Simulation summary

Q: What does mBJ give for YAl2N3 [Immm]?
A: The calculated E_gap is 2.3 eV.

Q: What does vdW-DF-cx give for copper thallium sulfide (Cu2TlS2) [#139]?
A: The calculated E_gap is 0.0 eV.

Q: What does r²SCAN give for Ba3ZrTi2O9 [P4mm] (+1% uniaxial strain along [001])?
A: The calculated E_gap is 2.2 eV.

Task: estimate the HSE03 result for tantalum selenide (Ta2Se5) [#65].
Answer: calculated E_gap 0.0 eV

Q: What does DFT-LDA give for Ti2Pt3Se10 [P-3m1] (-1.5% biaxial strain in the (11-20) plane)?
A: The calculated E_gap is 0.0 eV.

Q: What does DFT-LDA give for intermetallic MnRu2Al [#139] (in the MnFe2Al lattice)?
A: The calculated E_gap is 0.0 eV.

Q: What does r2SCAN+rVV10 give for tungsten molybdenum rhenium sulfide (W2MoReS8) [#187]?
A: The calculated E_gap is 0.0 eV.

Q: What does WC give for wurtzite LiCl (at 3 GPa)?
A: The calculated E_gap is 6.1 eV.
In the lab, LiCl (rock salt, Fm-3m) at ambient pressure shows a band gap of 9.4 eV (mostly low-temperature values).

Task: estimate the GGA-PBEsol result for a 2D sheet of Mo2SSe3 (-0.75% equibiaxial in-plane strain).
Answer: calculated E_gap 1.6 eV

Q: What does HSE06@PBE give for barium hafnium zirconium sulfide (Ba4Hf3ZrS12) [#2] (-3% uniaxial strain parallel to [001])?
A: The calculated E_gap is 2.1 eV.

Task: estimate the HSE06@PBE result for zinc hafnium tin oxide (Zn2HfSnO6) [#146] (-0.5% uniaxial strain parallel to [0001]).
Answer: calculated E_gap 4.3 eV

Q: What does r²SCAN give for Sb2S3 [#164]?
A: The calculated E_gap is 0.5 eV.
In experiments on Sb2S3 (Pnma), the band gap is 1.7 eV (0 K).